First-principles data

We ran r²SCAN+rVV10 on an isolated Co adatom on Mg(0001) and found that its adatom–Mg bond length (shortest) at the lowest-barrier diffusion transition state is 2.56 angstrom, its zTS − z_top(clean) for the lowest-barrier hop is 1.62 angstrom and its Hirshfeld spin moment (absolute value) of the diffusing adatom at the top of the lowest hopping barrier is 2.04 μB.